Simulation summary

With r2SCAN, we obtain for the (100) surface of Ti2GeSi3 [C2] (4.2 Å film) a work function of 4.29 eV.
With PBE, we obtain for the (110) surface of B2 MgAg [Pm-3m] (9.3 Å film) a work function of 3.99 eV.
With PBEsol, we obtain for the Ta₂CSe (010) surface [Imm2] (6.4 Å slab) a work function of 4.70 eV.
With RPBE, we obtain for the (110) surface of marcasite FeTe2 [Pnnm] (11.9 Å film) (remark: doubtful) a work function of 4.63 eV.
Calculations on the Ni₂TlS₂ (101) surface [I4/mmm] (7.1 Å slab) with r2SCAN yield a work function of 4.79 eV.
With PBEsol, we obtain for the CoNiGeSi (110) surface [Pmm2] (8.9 Å slab) (remark: doubtful: the cells may differ in a second way, such as a distortion that only some of them made, so their differences needn't come from the stated change) a work function of 4.85 eV.
Calculations on a slab model of the (110) surface of RhAl (ca. 8 Å thick) with r2SCAN yield a work function of 4.85 eV.
With PBEsol, we obtain for the Y₂Ni₂Al (100) surface [Immm] (6.2 Å slab) a work function of 3.54 eV.
With PBE, we obtain for the Nb₂WMo₂ (101) surface [I4/mmm] (12.6 Å slab) a work function of 3.50 eV.
Calculations on the Ti₂SiGe (010) surface [Cmmm] (6.5 Å slab) with PBEsol yield a work function of 3.68 eV.
Calculations on a neutral germanium vacancy (VGe) in a sheet of GeC (32-atom simulation cell) with PBEsol yield a work function of 4.85 eV.
Calculations on the (001) surface of Sr2CuO4 [I4/mmm] (6.0 Å film) with LDA yield a work function of 4.09 eV.
Calculations on the (11-20) surface of ZrNbN2 [P-6m2] (7.7 Å film) with r2SCAN+rVV10 yield a work function of 4.03 eV.
With vdW-DF-cx, we obtain for the V₂MnCo (110) surface [P4/mmm] (4.0 Å slab) a work function of 4.32 eV.
With r2SCAN, we obtain for the L10 NiFe (110) surface [P4/mmm] (5.2 Å slab) a work function of 4.65 eV.
With r2SCAN, we obtain for a 2D sheet of NbWTe₄ [Cm] (1 ML) a work function of 5.04 eV.